When Rh(001) bonded to ZrO2(001) (baddeleyite type) is calculated with r2SCAN+rVV10 (remark: this method failed a lab check: a work of adhesion's change between two substrates), the separation work is 1.78 J m-2, the work of adhesion (capped at twice the metal surface energy) is 1.78 J m-2 and the contact angle is 115 degrees.
When the MgSiN2(010) (Pna21)/AlGa3N4(010) (Cm) [wurtzite (11-20)] interface is calculated with r2SCAN+rVV10, the ideal work of separation (W_sep) is 4.29 J m-2, the shortest interatomic distance across the interface is 1.78 angstrom and the interface dipole is -0.719 eV.
We ran r2SCAN+rVV10 on the Ta2N(10-10) (P-31m)/AlGaN2(100) (Pmc21) [wurtzite (11-20)] interface (remark: this method failed a lab check: work of separation) and found that its ideal work of separation (W_sep) is 3.75 J m-2.
When the VB2(10-12) (P6/mmm)/GaSb(110) (F-43m) interface is calculated with r2SCAN+rVV10 (remark: this method failed a lab check: work of separation), the ideal work of separation (W_sep) is 2.20 J m-2.
When the TiAl3(101) (I4/mmm)/ZrN(100) (Fm-3m) interface is calculated with r2SCAN+rVV10, the ideal work of separation (W_sep) is 2.28 J m-2, the shortest interatomic distance across the interface is 2.01 angstrom and the ΔΦ (TiAl3 relative to ZrN) is 2.32 eV.
We ran r2SCAN+rVV10 on the NbC(100) (Fm-3m)/YSi2(10-10) (P6/mmm) interface and found that its ideal work of separation (W_sep) is 1.56 J m-2, its shortest interatomic distance across the interface is 1.87 angstrom and its ΔΦ (NbC relative to YSi2) is -0.909 eV.
We ran r2SCAN+rVV10 on Fm-3m Au(111) on R-3c Ga2O3(0001) (remark: this method failed a lab check: work of separation) and found that its ideal work of separation (W_sep) is 1.00 J m-2.
When I4/mmm ZrAl3(001) on Fm-3m CaS(100) is calculated with r2SCAN+rVV10 (remark: this method failed a lab check: work of separation), the ideal work of separation (W_sep) is 1.51 J m-2.
When the Sb2Te3(0001) (R-3m)/Pd3P2S8(0001) (P-3m1) interface is calculated with r2SCAN+rVV10, the ideal work of separation (W_sep) is 0.0922 J m-2, the shortest interatomic distance across the interface is 3.43 angstrom and the interface dipole is -0.00647 eV.
We ran r2SCAN+rVV10 on the MgO2H2(0001) (P-3m1)/BaMg2Bi2(0001) (P-3m1) interface and found that its ideal work of separation (W_sep) is 0.528 J m-2, its shortest interatomic distance across the interface is 2.13 angstrom and its interface dipole is -2.98 eV.
When the LaOCl(001) (P4/nmm)/SrS(100) (Fm-3m) interface is calculated with r2SCAN+rVV10, the ideal work of separation (W_sep) is 0.689 J m-2, the shortest interatomic distance across the interface is 2.83 angstrom and the interface dipole is 1.01 eV.
When Fm-3m Xe(100) on I-4 BAsO4(100) is calculated with r2SCAN+rVV10, the ideal work of separation (W_sep) is 0.127 J m-2, the shortest interatomic distance across the interface is 3.45 angstrom and the interface dipole is -0.232 eV.
We ran r2SCAN+rVV10 on Fm-3m MgSe(100) on P63mc MgTe(10-10), fit 2 and found that its ideal work of separation (W_sep) is 0.485 J m-2, its shortest interatomic distance across the interface is 2.67 angstrom and its interface dipole is -0.947 eV.
When the NbN(100) (Fm-3m)/In(001) (I4/mmm) interface is calculated with r2SCAN+rVV10, the ideal work of separation (W_sep) is 1.16 J m-2, the shortest interatomic distance across the interface is 2.48 angstrom and the ΔΦ (NbN relative to In) is -0.875 eV.
We ran r2SCAN+rVV10 on I-4 ZnIn2Se4(100) on I4/mmm K2MgH4(001) and found that its ideal work of separation (W_sep) is 0.205 J m-2, its shortest interatomic distance across the interface is 3.14 angstrom and its interface dipole is 0.896 eV.
We ran r2SCAN+rVV10 on the ZnIn2Te4(100) (I-4)/CuInTe2(001) (I-42d) interface and found that its ideal work of separation (W_sep) is 1.26 J m-2, its shortest interatomic distance across the interface is 2.56 angstrom and its interface dipole is -0.277 eV.
We ran r2SCAN+rVV10 on the KMgF3(100) (Pm-3m)/PdS2(001) (Pbca) interface and found that its ideal work of separation (W_sep) is 0.461 J m-2, its shortest interatomic distance across the interface is 2.76 angstrom and its interface dipole is 0.213 eV.
When the BiScO3(010) (Cc)/Ge(110) (Fd-3m) interface is calculated with r2SCAN+rVV10, the ideal work of separation (W_sep) is 1.35 J m-2, the shortest interatomic distance across the interface is 1.83 angstrom and the interface dipole is -1.08 eV.
We ran r2SCAN+rVV10 on P-3m1 La2O2S(0001) on P-3m1 Ge2As2Te5(0001), fit 2 and found that its ideal work of separation (W_sep) is 0.361 J m-2, its shortest interatomic distance across the interface is 3.04 angstrom and its interface dipole is -0.230 eV.
We ran r2SCAN+rVV10 on the MoTe2(001) (P21/m)/BaMg2Sb2(0001) (P-3m1) interface, lattice match 2 (remark: this method failed a lab check: work of separation) and found that its ideal work of separation (W_sep) is 0.419 J m-2.
When Pnma SrHfO3(001) on Cmc21 Sr2Nb2O7(010) is calculated with r2SCAN+rVV10, the ideal work of separation (W_sep) is 1.13 J m-2, the shortest interatomic distance across the interface is 2.42 angstrom and the interface dipole is -0.0539 eV.
We ran r2SCAN+rVV10 on the BaBr2(100) (Pnma)/BaNiO3(11-20) (P63/mmc) interface and found that its ideal work of separation (W_sep) is 1.04 J m-2, its shortest interatomic distance across the interface is 2.57 angstrom and its interface dipole is 2.00 eV.
When the VN(100) (Fm-3m)/Ti2N(110) (P42/mnm) interface, lattice match 4 is calculated with r2SCAN+rVV10, the ideal work of separation (W_sep) is 4.10 J m-2, the shortest interatomic distance across the interface is 1.89 angstrom and the ΔΦ (VN relative to Ti2N) is 0.177 eV.
We ran r2SCAN+rVV10 on the LaGeI homobilayer and found that its work of adhesion (Wad) is 0.219 J m-2, its interfacial shear stiffness is 9.22 GPa/nm and its interlayer gap measured between outermost atom centers is 3.37 angstrom.